Calculated properties

compound	space group	system	functional	remark	result
gaseous As(vinyl)⁺	-	doublet, cation of: vinylarsenic	ωB97X-D3(BJ)	-	As–C interatomic distance (central atom to ligand) 1.837 Å
CHNC(a) → CH(a) + CN(a) on the iridium (111) surface	-	-	r2SCAN+rVV10//rev-vdW-DF2	not checked against measurements	reaction energy E_rxn, non-interacting separate adsorbates -0.79 eV
zinc-blende GaAs	F-43m	P on Ga's site, charge +1, spin 1/2, about C3v symmetry	PBEsol on HSE06 geometries	-	sum of As atomic spin populations 0.67 electrons; sum of Ga atomic spin populations 0.22 electrons; sum of P atomic spin populations 0.11 electrons
acid hydrolysis of the Si–N bond in the silicon nitride cluster model Si(NH2)2(OH)-NH2 by H3O⁺ in aqueous solution	-	explicit solvation by 3 further H2O, 1 mol dm⁻³ etchant, by an associative mechanism	PBE0-D3(BJ)/SMD//B3LYP-D4	this method missed its lab check; the change with temperature is unreliable; ωB97M-V's Si-N barriers are far below those from measured etch rates	base-10 logarithm of the per-bond Eyring rate in s⁻¹ at 80 °C and an etchant concentration of 1 mol L⁻¹ 8.0; base-10 logarithm of the per-bond Eyring rate in s⁻¹ at 160 °C and an etchant concentration of 1 mol L⁻¹ 9.2
Pca2₁ Hf0.5Zr0.5O2 with 18.8% Tm on cation sites, compensated by vacancies on 4.69% of O sites	-	fully relaxed, one Hf13Zr13Tm6O61 special quasirandom structure (SQS), single-domain, x_1 along the long axis and x_3 along P, with P referenced to fluorite	DFT-LDA	not checked against measurements; the polar phase is strongly distorted	piezoelectric modulus e33 -0.44 C/m²; piezoelectric modulus e31 1.73 C/m²; piezoelectric modulus e32 -0.56 C/m²; piezoelectric modulus e15 0.34 C/m²; piezoelectric modulus e24 0.97 C/m²
low quartz (silica)	-	Pd interstitial defect	r2SCAN with HSE06 band edges	a lower state may be missing; less sure for a partly filled d or f shell; the host's gap may be too narrow	(0/+) charge transition level above the VBM 4.25 eV; (0/+) charge transition level below the CBM 3.54 eV; (-/0) charge transition level above the VBM 6.67 eV; (-/0) charge transition level below the CBM 1.12 eV; (2-/-) charge transition level above the VBM 6.96 eV; (2-/-) charge transition level below the CBM 0.84 eV
dissociative attachment process e + TaF3 → F + TaF2⁻ in the gas phase	-	-	r2SCAN-D4//ωB97X-D3(BJ)	not checked against measurements; a ground state's spin is unsure	thermochemical reaction threshold ΔE(0 K) 5.40 eV
conversion of adsorbed Al(CH3)3Cl and adsorbed NiCl into adsorbed Al(CH3)2Cl and adsorbed Ni(CH3)Cl on Al/Ni-terminated NiAl(110)	-	-	optB88-vdW//rev-vdW-DF2	this method puts whole depositions too far uphill	reaction energy E_rxn, non-interacting separate adsorbates -0.80 eV
bare Mo(110) surface	-	reaction Hf(NMe2)4 → Hf(NMe2)3* + NMe2* (Hf(NMe2)4 = tetrakis(dimethylamido)hafnium) at a full inhibitor layer of ethanol (bound by EtOH → C2H5O* + ½ H2; 5.9 per nm²), less one molecule per cell,, 1.54 nm² supercell	rev-vdW-DF2//r2SCAN+rVV10	not checked against measurements; the inhibitors move aside, over an unknown barrier; the reference layer relaxed to a lower form	apparent activation energy relative to the separated reactants 2.24 eV; reaction barrier from the adsorbed state 2.79 eV; change in transition-state energy on inhibition, inhibited minus uninhibited, most favourable site on each surface 4.98 eV
diamond cubic silicon	Fd-3m, No. 227	Ni–B defect pair (Ni_{i}–B_{Si}), total spin moment of 1 μB in the 0 charge state and 0 μB in the -1 charge state	hybrid DFT (HSE06)	other motions may carry the capture; such barriers missed their lab check, and real ones can be far lower	nonradiative electron capture barrier in the Marcus approximation, charge state 0 before capture 0.33 eV
gas-phase abstraction reaction of NbF5 with SiH3 to give NbF4 and SiH3F	-	-	PW6B95-D3(BJ)//ωB97X-D3(BJ)	the same calculation in ωB97M-V missed its lab check on transition metals' reaction enthalpies	ΔrH(298 K) -115.0 kJ mol⁻¹
wurtzite AlN	P63mc	Nb on Al's site	DD-RSH-CAM	-	300 K emission peak width (FWHM) for capture of a VBM hole by the +1 charge state 0.66 eV
rearranged form of amorphous Si3N4 with NH2 and NH, after adsorbing 0.9 HCl per nm²	-	reaction HCl(g) → HCl(surface, split or whole), 1.16 nm² cell	RPBE//r2SCAN+rVV10	not checked against measurements; a rebuilt layer, which a real surface needn't reach; its edge-sharing tetrahedra may be unusually reactive; one patch of a glass that a learned potential made	average reaction energy from zero to this coverage -1.67 eV
pre-reaction complex of the gas-phase reaction CH3CH2OH + Si(NH2)(OSiH3)3 → NH3 + Si(OSiH3)3(OCH2CH3)	-	singlet; second reactant: a molecular model of an amino group on oxide; surface modeled: silicon oxynitride	ωB97X-D3(BJ)	-	molar entropy at 298 K and 1 bar referenced to the isolated reactants -186.6 J/(mol K); total Hirshfeld charge of the reactant 1 fragment 0.06 e
amorphous InGaZnO4	-	In atom (with a share of the trapped electrons; neighbours O at 2.13, 2.26, 2.32, 2.33 and 2.60 Å; nearest metal In at 2.93 Å; 2.01 Å from the defect) at an O vacancy holding one H (charge -1; as H on metal; the missing O was bonded to 2 In, 1 Ga and 1 Zn; nearest metals In at 1.6 Å, In at 2.0 Å, Zn at 2.2 Å, Ga at 3.3 Å and Ga at 3.4 Å)	HSE06 ΔSCF on r2SCAN geometries	not checked against measurements; a learned potential made the glass; metals trap two of the electrons, and in HSE06 such forms are almost never as stable as charge +1; without the cell's charged background, about 0.2 eV higher per unit of positive charge	In 3d core-level binding energy shift relative to the In average in the defect-free film -0.65 eV
atomic O adsorbed on Ru(0001) precovered with 0.6 cymene per nm²	-	1.59 nm² cell, cymene: p-cymene	optB88-vdW//rev-vdW-DF2	the same calculation in rev-vdW-DF2 missed its lab check on clean surfaces; the clean surface's cell may differ in width	adsorption energy difference from the bare surface (positive if weaker) -0.07 eV
gaseous Co(C5Me5)2	-	-	ωB97M-V//PBE0-D3(BJ)	-	spin multiplicity of the ground state 2
monoclinic (P21/c) HfO2 with Sc on 6.25% of the cation sites and compensating vacancies on 1.56% of the O sites	-	clamped to the polar phase's (111) plane at -1% biaxial strain, in its own lowest orientation, one quasi-random Hf30Sc2O63 cell	DFT (r2SCAN)	not checked against measurements; the monoclinic phase is strongly distorted	average clamped static dielectric constant 21.8; low-frequency clamped dielectric constant normal to the film, long axis at about 55° and twofold axis at about 55° to the normal, normal within its acute angle 20.6; tr(ε∞)/3 4.51; smallest principal static relative permittivity, strain-clamped 15.1; middle eigenvalue of the static dielectric tensor at fixed strain 21.1; largest principal static relative permittivity ε^S 29.3
amorphous oxide of Ga and Zn in the atomic ratio 1:2	-	H atom (neighbours Zn at 1.62 Å (which has 4 O), Zn at 1.69 Å (3 O); nearest O at 2.20 and 2.65 Å) at interstitial H (charge 0; as H on metal; nearest metals Zn at 1.6 Å, Zn at 1.7 Å, Ga at 2.6 Å, Zn at 2.7 Å and Zn at 2.9 Å)	HSE06 on r2SCAN geometries	a learned potential made the glass; the structure isn't a minimum in HSE06; this form is never the stable one in HSE06	one-third of the trace of the ¹H hyperfine tensor 425 MHz; A_min(¹H) (hyperfine principal value of smallest magnitude) 424 MHz; principal value of A(¹H) with the second-largest magnitude 424 MHz; principal value of A(¹H) with the largest magnitude 428 MHz
amorphous oxide of In and Ga in the atomic ratio 1:2	-	O atom (of a hydroxyl; neighbours In at 2.17 Å (which has 5 O), In at 2.23 Å (6 O); H at 0.991 Å; 0.99 Å from the defect) at interstitial H (charge -1; as a hydroxyl; nearest metals In at 2.6 Å, In at 2.8 Å, Ga at 2.9 Å, Ga at 3.0 Å and Ga at 3.4 Å)	LAK on r2SCAN geometries	such values missed their lab check; a learned potential made the glass; metals trap two of the electrons, and in HSE06 such forms are almost never as stable as charge +1	¹⁷O C_Q 5.17 MHz; EFG asymmetry parameter η 0.83
ferroelectric orthorhombic hafnium oxide	-	Ti replacing Hf	DFT (r2SCAN)	-	nearest-neighbour Ti–O distance, charge state -1 2.02 Å; distance of the Ti atom from the lattice site, charge -1 0.06 Å; nearest-neighbour Ti–O distance, charge state -2 2.14 Å; distance of the Ti atom from the lattice site, charge -2 0.07 Å
Au2Lu5Te2	Cmce, No. 64	r2SCAN-relaxed structure, b < c < a	r2SCAN + Boltzmann transport with a constant mean free path	not checked against measurements; without dispersion, so weakly bound layers or chains may lie too far apart	three-axis-averaged transverse orbital Δρ/ρ(0) at Bℓ = 100 T nm (ℓ the mean free path) 3.9 %; three-axis-averaged transverse orbital Δρ/ρ(0) at Bℓ = 1000 T nm (ℓ the mean free path) 92 %; longitudinal orbital magnetoresistance Δρ/ρ at Bℓ = 100 T nm, averaged over three axes 2.0 %; longitudinal orbital magnetoresistance Δρ/ρ at Bℓ = 1000 T nm, averaged over three axes 31 %
surface dissociation step Ti(NH3)Cl* + * → Ti(NH2)Cl* + H* on N/Ti-terminated TiN(100)	-	-	harmonic transition-state theory on rev-vdW-DF2	this method missed its lab check on barriers	log10 of the forward rate constant in s⁻¹ at 200 °C 9.0; log10 of the forward rate constant in s⁻¹ at 300 °C 9.5; log10 of the forward rate constant in s⁻¹ at 400 °C 9.8; log10 of the reverse rate constant in s⁻¹ at 300 °C, per site at unit coverages 1.8
4H-SiC	P63mc	interstitial F, 4H polytype, charge -1, C3v symmetry, local vibrational mode: the highest of 2 found about its light atoms, mostly of atoms other than the defect's F	RPBE at r2SCAN's lattice	further local modes may be missing; may lie within the host's longitudinal optical band	harmonic frequency 964 cm⁻¹